Calculated properties

NiAl(110) (clean surface), C atom (bonded to 2 Ni and 3 Al of the surface) of reacted CF (split into C (on Al and Ni) and F (on Al)), coverage 1.08 per nm² / r2SCAN on r2SCAN+rVV10 geometries (remark: other products may be lower) / ground-state Bader charge of C: -1.85 e / Q_Bader of C (final state, incl. core-hole charge): -1.86 e / gain in QTAIM electron population of the adsorbate due to the core hole (exaggerates the charge transfer): 1.02
gaseous Ru(CO)(PF3), name: carbonyl(trifluorophosphine)ruthenium / CCSD(T)//ωB97X-D3(BJ) (remark: not checked against measurements) / first VDE of the corresponding monoanion: 2.53 eV
InGaZnO4 (amorphous), In atom (bonded to 6 O; 2.70 Å from the defect) at interstitial H (charge +1; as a hydroxyl; nearest metals Zn at 2.2 Å, Ga at 2.4 Å, In at 2.7 Å, Ga at 2.8 Å and In at 2.9 Å) / HSE06 on r2SCAN geometries (remark: such values missed their lab check, which had only other elements; a learned potential made the glass) / C_Q (e²qQ/h) of ¹¹⁵In: 191 MHz
aqueous-phase scission of the silicon–oxygen bond in Si(OH)3-OSi(OH)3 (a molecular model for SiO2) by the F⁻ ion, no further explicit waters, etchant at 1 mol/L, associative path / r2SCAN-D4/SMD//B3LYP-D4 (remark: this method missed its lab check; the change with temperature is unreliable; with so few waters the separated reactants lie too high, so the etchant seems too reactive) / log10 of the reaction rate per bond in 1/s from the Eyring equation at 80 °C with 1 M etchant: 6.3
bare W(110) slab, reaction Si2Cl6 → Si(SiCl3)Cl2* + Cl* at a full inhibitor layer of (dimethylamino)trimethylsilane (bound by SiMe3(NMe2) → SiC5H14N* + ½ H2; 2.0 per nm²), less one molecule per cell,, 1.48 nm² cell / optB88-vdW//r2SCAN+rVV10 (remark: not checked against measurements; other bonds change too) / ΔE_rxn (separated reactants → adsorbed products): -5.72 eV
aminated monoclinic HfO2(001) with 3.8 × 10¹⁴ cm⁻² bridging NH2 and 3.8 × 10¹⁴ cm⁻² bridging OH, C atom (in C5H7O2; bonded to H and 2 C) of reacted acetylacetone (enol) (split into C5H7O2 (on Hf) and H (on N)), coverage 0.95 per nm² / HSE06 ΔSCF on r2SCAN+rVV10 geometries (remark: its lab check passed, but had no case like this; the surface is metastable, as it has a lower form; other products may be lower) / C 1s XPS peak position on a binding-energy scale zeroed at the adsorbate-free surface's vacuum level and calibrated with one measured line: 289.39 eV
InAs in F-43m, S on As's site at the coherent twin boundary on (111), a rotation twin, charge +1 / PBEsol on r2SCAN geometries (remark: not checked against measurements) / dopant segregation energy at the site closest to the fault plane, taken from the side of the polar fault with the lower dopant energy, negative values meaning segregation is favored: -0.018 eV
amorphous ternary oxide containing indium and gallium in a mole ratio of 3 to 1, Ga atom (bonded to 4 O; 3.86 Å from the defect) at an O vacancy (charge +2; the missing O was bonded to 4 In; nearest metals In at 2.3 Å, In at 2.3 Å, In at 2.5 Å, In at 3.0 Å and In at 3.2 Å) / LAK on r2SCAN geometries (remark: such values missed their lab check; a learned potential made the glass; includes a lasting rearrangement of the glass) / quadrupole interaction constant C_Q of the ⁷¹Ga nucleus: 19.1 MHz